We ran N12 on Pd₆ScSb [No. 123] and found that its density of states N(E) averaged over approximately E_F ± 0.4 eV is 0.431 states/eV per atom. When the (001) surface plane of wolframite-type VFeO₄ (7.1 Å slab) is calculated with HSE06 (remark: not the ground state), the calculated electronic band gap is 2.25 eV. In experiments on bulk VFeO4 (phase I, P-1), the band gap is 2.1 eV. We ran r²SCAN on antiperovskite Co₃MgC and found that its density of states N(E) averaged over approximately E_F ± 0.4 eV is 0.682 states/eV per atom, its spin polarization near E_F is -5.84 % and its maximum spin magnetic moment on a single atom is 0.871 μ_B. When the (100) surface of BaPt2As2 [I4/mmm] (4.5 Å film) is calculated with LDA (remark: doubtful: it includes the strain energy of another functional's geometry), the surface energy is 1.18 J/m². We ran PBEsol on the (101̄1) surface plane of Pd₃S₂ [No. 155] (4.4 Å slab) and found that its E_vac − E_F is 4.91 eV. We ran HSE06 on the (010) surface plane of Sn₂Au₂CuAg [No. 67] (19.9 Å slab) and found that its density of states N(E) averaged over approximately E_F ± 0.2 eV is 0.322 states/eV per atom. When the (100) surface plane of ScAsS [No. 129] (10.9 Å slab) is calculated with LDA, the conduction band minimum below the vacuum level is 4.70 eV. We ran mBEEF on the (010) surface plane of BaCF [No. 12] (10.8 Å slab) and found that its IP is 4.36 eV. When a Bᵢ× center in In₃ZnBa [No. 107] (25-atom supercell) is calculated with HSE06, the density of states N(E) averaged over approximately E_F ± 0.4 eV is 0.279 states/eV per atom. When a Sn(Co) center in L12 Co₃Ta (site fraction 1/24) is calculated with LDA (remark: doubtful: it includes the strain energy of another functional's geometry), the substitution energy E_sub is 1.30 eV. When the (010) surface plane of IrCeSb [No. 62] (6.8 Å slab) is calculated with PBEsol, the conduction band minimum below the vacuum level is 3.61 eV. When Rh₂Ta [No. 63] is calculated with MACE-MPA-0 (machine-learned potential), the cell volume per atom is 15.3 Å³ per atom. When the (010) surface plane of Ni₂Co₂Ru₃ [No. 8] (6.4 Å slab) is calculated with BEEF-vdW (remark: doubtful: it includes the strain energy of another functional's geometry), the surface energy is 2.54 J/m². We ran r²SCAN on Rb₃CsTeSSe₄ [No. 8] and found that its cell volume per atom is 36.2 Å³ per atom. When the (010) surface of Hf2Se3 [P21/m] (7.3 Å film) is calculated with r2SCAN+D3(BJ), the surface energy is 1.02 J/m². We ran PET-MAD-S 1.6 (machine-learned potential) on Ru2RhPt [P4mm] and found that its cell volume per atom is 14.0 Å³ per atom.